First-principles data

## Ta8Mo in I4/mmm, compare: mixture
BEEF-vdW results
formation energy in BEEF-vdW: -0.039 eV per atom
spread of the formation energy over BEEF-vdW's ensemble: 0.007 eV per atom
spread of the energy above the mixture of its competing phases: 17 meV per atom
share of the ensemble in which it lies below the mixture of its competing phases: 26 %

## ScGaO3 in P6_3cm, temperature: 300, mass of: Sc, mass: 88.9
Boltzmann equation in r2SCAN, with Sc's mass set to 88.9 results
mean lattice thermal conductivity at 300 K by the Boltzmann equation in r2SCAN, with one element's mass changed: 11.63 W/(m K)
lattice thermal conductivity in its best direction at 300 K by the Boltzmann equation in r2SCAN, with one element's mass changed: 12.50 W/(m K)
lattice thermal conductivity in its worst direction at 300 K by the Boltzmann equation in r2SCAN, with one element's mass changed: 11.20 W/(m K)
ratio of the best direction's lattice thermal conductivity to the worst's at 300 K by the Boltzmann equation in r2SCAN, with one element's mass changed: 1.12
mean lattice thermal conductivity with one isotope of each element at 300 K by the Boltzmann equation in r2SCAN, with one element's mass changed: 11.66 W/(m K)
mean width of the phonons, as a share of their frequency, at 300 K by the Boltzmann equation in r2SCAN, with one element's mass changed: 2.13 %

## Sc4ZrO in C2/c, (310) surface
r2SCAN results
surface energy: 1.4 J/m2

## Ba3Cu4As4 in Immm, (110) face
r2SCAN results
work function: 3.0 eV

## WMn3B4 in Pm
r2SCAN+DMFT at 600 K with a fixed double counting, paramagnetic, with an assumed rate for phonons results
resistivity at 600 K by DMFT: 105 μΩ cm
Seebeck coefficient at 600 K by DMFT: 5.5 μV/K

## Ti3Si2 in P4/mbm
r2SCAN results
energy of formation: -0.8 eV/atom

## Mn4PdS8 in C2/m
r2SCAN results
density: 4.17 g/cm³
energy above competing phases: 39 meV/atom
cohesive energy: 3.87 eV/atom
states at Fermi level: 0.31 per eV per atom

## ilmenite sodium bismuthate in R-3
r2SCAN results
electronic permittivity by r2SCAN: 4.01

## YHf2N3 in P-3m1
Eliashberg theory (on r2SCAN's linear response, with PBEsol's spin-orbit correction) results
Sommerfeld coefficient γ in r2SCAN, with any correction for spin-orbit coupling: 5.65 mJ/(mol K²)
superconducting temperature by anisotropic Eliashberg theory in r2SCAN, with any correction for spin-orbit coupling: 4.9 K
electron-phonon coupling λ: 0.60
superconducting temperature by isotropic Eliashberg theory in r2SCAN, with any correction for spin-orbit coupling: 4.7 K
spread of the superconducting gap over the Fermi surface in r2SCAN, with any correction for spin-orbit coupling: 42 %
London penetration depth without defects in r2SCAN, with any correction for spin-orbit coupling: 37 nm

## Ca4TeS3 in Pm-3m
HSE06 results
energy of formation: -2.1 eV/atom

## Pd3CdH in Pm-3m
r2SCAN with the coupling to phonons results
Sommerfeld coefficient γ in r2SCAN, with any correction for spin-orbit coupling: 10.72 mJ/(mol K²)

## Ba2ZnSi2O7 in C2/c
r2SCAN results
lattice thermal conductivity along a at 300 K by the Boltzmann equation in r2SCAN: 3.50 W/(m K)
lattice thermal conductivity along b at 300 K by the Boltzmann equation in r2SCAN: 2.77 W/(m K)
lattice thermal conductivity along c at 300 K by the Boltzmann equation in r2SCAN: 3.59 W/(m K)
free path beyond which half of the heat is carried at 300 K by the Boltzmann equation in r2SCAN: 38.1 nm
mean lattice thermal conductivity with one isotope of each element at 300 K by the Boltzmann equation in r2SCAN: 3.20 W/(m K)
share of the heat-carrying phonons' scattering that is by four-phonon collisions at 300 K by the Boltzmann equation in r2SCAN: 6.6 %

## InGaTe3 in Cc
TASK results
calculated band gap: 1.5 eV

## BaCd in Pm-3m
r2SCAN+rVV10 results
shear modulus: 14 GPa
Young's modulus: 36 GPa

## BaIn2Ge2 in P-3m1
PBEsol results
density: 6.16 g/cm³
energy above competing phases: 14 meV/atom
states at Fermi level: 0.13 per eV per atom

## Ba3CeTe7 in Imm2
r2SCAN+rVV10 results
calculated band gap: 0.5 eV